Computed values

Crystal & Symmetry & System & Functional & Remark & Result \\
\hline
Cu & Fm-3m & Mo-O pair (Mo on Cu's site and interstitial O), 108-site supercell & RPBE on rescaled r2SCAN geometries & not checked against measurements; only an order of magnitude, with no vibrational entropy & log10 of the equilibrium pairing constant (the pairs' concentration over the product of the lone atoms', all per host atom, in dilute solution at 100 °C) 10.6; log10 of the equilibrium pairing constant (the pairs' concentration over the product of the lone atoms', all per host atom, in dilute solution at 400 °C) 6.3 \\
electron-impact dissociative attachment of NiF(OH) gas forming Ni(OH) and F⁻ & - & - & B2GP-PLYP-D3(BJ)//ωB97X-D3(BJ) & not checked against measurements; spin-contaminated; an electronic state is unsure & thermochemical threshold energy at 0 K 2.11 eV \\
one Ru atom on free-standing monolayer 1H-WSe2 with two Se vacancies, one in each face and as close as they can be & - & - & RPBE on r2SCAN+rVV10 geometries & the same calculation in r2SCAN+rVV10 missed its lab check & binding energy (at its deepest site, against the free atom, positive if bound) 3.81 eV; energy relative to the free atom (at the transition state for passing through) -1.77 eV; energy relative to an adatom on the pristine sheet (at its deepest site) -2.21 eV; energy relative to an adatom on the pristine sheet (at the transition state for passing through) -0.16 eV \\
amorphous InGaZnO4 & - & Ga atom (neighbours O at 1.79, 1.85, 1.88 and 1.92 Å; nearest metal Ga at 3.09 Å; 2.33 Å from the defect) at interstitial H (charge +1; as a hydroxyl; nearest metals Zn at 2.2 Å, Ga at 2.3 Å, In at 2.4 Å, In at 2.6 Å and Zn at 2.7 Å) & HSE06 on r2SCAN geometries & such values missed their lab check; a learned potential made the glass; the sign means little, as η is near 1 & quadrupole coupling C_Q of ⁷¹Ga 21.1 MHz; field-gradient asymmetry η 0.94 \\
W(NtBu)2(NMe2)2 adsorbed on amorphous SiO2 with 4.1 OH per nm² & - & molecular adsorbate, areal density 0.34 nm⁻² & r2SCAN+rVV10 & this method missed its lab check; one small patch, and a learned potential made the glass; the surface is metastable, as it has a lower form & adsorption energy (negative if bound) -1.30 eV \\
bilayer of WSSe (S-W-Se from the bottom) on WSSe (Se-W-S from the bottom) sliding from AbA BaB to AbA CbC stacking & - & stacking written from the bottom layer up, anion sites capitalized & DFT-LDA & not checked against measurements & lattice constant (fixed at the lone layer's) 3.191 Å; sliding barrier (out of AbA BaB stacking) 26.47 meV per unit cell; sliding barrier per area (out of AbA BaB stacking) 3.002 meV/Å²; sliding barrier (out of AbA CbC stacking) 6.15 meV per unit cell; peak interlayer shear stress (out of AbA BaB stacking) 654 MPa \\
boron incorporated interstitially at the coincidence phase boundary between (111)-oriented Al3Sc and (0001)-oriented ruthenium & - & area per solute 0.87 nm², surface cell ratio 3:13, relative rotation 16.1°, residual Ru strain 2.7% / 2.7% & DFT (r2SCAN) & this method missed its lab check; an idealized interface, with no sites tried inside the Ru; the conductor would break within itself first & Rice-Wang change in the work of separation per solute atom (negative if embrittling) (solute on the Al3Sc fracture surface) 0.34 eV; change in the work of separation per area (solute on the Al3Sc fracture surface) 0.06 J/m² \\
[Cr(H2O)6]³⁺(aq) + C2H6O7P2²⁻(aq) ⇌ [Cr(C2H6O7P2)(H2O)4]⁺(aq) + 2 H2O & - & ligand, in any protonation state: 1-hydroxyethane-1,1-diphosphonate & PBE0-D3(BJ)/SMD//B3LYP-D4 with 12 explicit outer waters & the same calculation in ωB97M-V/SMD missed its lab check; the method's mean absolute error on like measurements is 2.2 log units & log10 of the binding constant at 25 °C 11.2 \\